r2SCAN predicts that ordered In0.6Al0.4P0.2As0.8 (space group R3m) (remark: doubtful: two programs disagree under PBEsol) has a κL along the c axis at room temperature of 13.78 W/(m K).

r2SCAN gives ordered In0.6Al0.4As0.6P0.4 (space group R3m) (remark: doubtful) a κL along the c axis at room temperature of 11.06 W/(m K).

r2SCAN predicts that ordered Cd0.5Hg0.5S (space group P3m1) (superlattice with 4/4 periodicity) (remark: doubtful) has a κL along the c axis at room temperature of 0.891 W/(m K).

r2SCAN predicts that ordered Hg0.5Zn0.5Se (space group R3m) (remark: doubtful) has a κL along the c axis at room temperature of 1.036 W/(m K).

r2SCAN predicts that Zn7S2Se3Te2 (space group R3m) (remark: doubtful) has a κL along the c axis at room temperature of 7.326 W/(m K).

PBEsol gives Be3Cd5S8 (space group R3m) (remark: doubtful) a κL along the c axis at room temperature of 3.591 W/(m K).

PBEsol gives ordered HgSn0.5Si0.5As2 (space group I-4) (remark: doubtful) a κL along the c axis at room temperature of 1.035 W/(m K).

r2SCAN predicts that ordered MgS0.5Te0.5 (space group P3m1) (under 2 GPa pressure) (remark: doubtful: two programs disagree under PBEsol) has a κL along the c axis at room temperature of 9.756 W/(m K).